DFT results

We ran r2SCAN molecular dynamics on the recoil ejection of Mo from the surface of pristine Mo(110) after an uptake of 4.8 N atoms nm⁻² (outward normal recoil of Mo (10 Mo-Mo, 2 Mo-N surface bonds, depth 0.94 Å below the top atom), cell area 0.84 nm², 0 K) (remark: not checked against measurements) and found that its outward E_kin of Mo after escape (estimate for 10.45 eV recoil) is 0.18 eV, its outward E_kin of Mo after escape (estimate for 11.03 eV recoil) is 1.11 eV and its outward E_kin of Mo after escape (estimate for 12.3 eV recoil) is 3.02 eV.